Calculated properties

Compound  Method  Remark  Result
Co(0001) on GaN(11−20) (wurtzite structure)  r2SCAN+rVV10  this method failed its lab check  interface separation energy 2.20 J/m2; adhesion work (no more than twice the surface energy of the metal) 2.20 J/m2; contact angle θ 98 deg
tetragonal HfO2(001) on tetragonal AlGaAs2(001) [zincblende (100)]  r2SCAN+rVV10 with HSE06 band edges  -  valence-band edge of HfO2 above that of AlGaAs2 -4.37 eV; conduction-band edge of HfO2 above that of AlGaAs2 0.18 eV
1L-antimonene contacted by Pb(111)  r2SCAN+rVV10  -  Wad (unrelaxed) 0.423 J/m2; monolayer–substrate separation 3.21 Å; work function Φ of the contact 3.901 eV; vacuum level shift on adding the 2D layer 0.215 eV
sodalite-type Ca4Al6O13(100) covered by TiO2(100) [P4_2/mnm]  r2SCAN+rVV10  -  work of separation per unit area 1.06 J/m2; minimum atom–atom distance between film and substrate 1.73 Å; interface dipole Δ 1.28 eV